{"formula": "Sc6As2S", "sg": "C2/m", "case": "(310) slab", "xc": "DFT-r2SCAN", "remark": "on (310), next to Sc", "r2SCAN activation energy for dissociation of adsorbed H2 [eV]": 0.20, "DFT-r2SCAN energy of side-by-side H2 dissociation products [eV]": -1.62, "transition-state (TS) energy for H2 splitting at the r2SCAN level [eV]": -0.01}
{"formula": "TiBe16Ge15As32", "sg": "P-4", "xc": "r²SCANh", "net magnetization [μ_B/atom]": 0.00}
{"formula": "Na8SnSb4", "sg": "Fd-3m", "xc": "G0W0 with spin-orbit coupling", "calculated bandgap [eV]": 1.00}
{"formula": "Zr6CoBi2", "sg": "P-62m", "case": "(21-30) slab, no spin", "xc": "DFT-r2SCAN", "surface energy σ [J/m²]": 1.41}
{"formula": "Y5Sb3", "sg": "P63/mcm", "xc": "DFT-PBEsol", "K0 [GPa]": 73}
{"formula": "Rb3Au3In", "sg": "C2/m", "xc": "DFT-r2SCAN", "surface energy of the most stable facet and termination [J/m²]": 0.13}
{"formula": "Cu3AlS4", "sg": "P-43m", "case": "(331) slab", "xc": "DFT-r2SCAN", "surface energy σ [J/m²]": 0.65}
{"formula": "Bi5Ir2O12", "sg": "C2/m", "xc": "DFT-r2SCAN", "volume per atom [Å^3/atom]": 14.5}
{"formula": "Ca7Cd(O2)8", "sg": "P1", "xc": "r²SCAN0", "formation enthalpy [eV atom⁻¹]": -1.92}
{"formula": "IrP3O9", "sg": "P-1", "xc": "DFT-r2SCAN", "calculated bandgap [eV]": 2.77}
{"formula": "Sc6Co5", "sg": "Immm", "xc": "DFT-r2SCAN", "calculated bandgap [eV]": 0.00}
{"formula": "Th5Ge4Se", "sg": "Immm", "case": "(010) slab", "xc": "r²SCAN+rVV10", "work function [eV]": 3.46}